Simulation summary

According to PBEsol, TiSi3O8 in P3m1 (+2.4% uniaxial strain along [1-100]) has a lattice constant a of 5.464 Å, a lattice constant c of 8.924 Å, a density of 1.905 g/cm³, a mean distance to the nearest neighbour of 1.633 Å, a shortest distance from Ti to its first shell of neighbours of 1.770 Å and a longest distance from Ti to its first shell of neighbours of 1.809 Å.

At the PBE level, orthorhombic Co2 Ge1 Mn2 Si1 in Pmc2<sub>1</sub>, no. 26 shows a lattice constant a of 3.708 Å, a lattice constant b of 6.975 Å and a lattice constant c of 5.788 Å.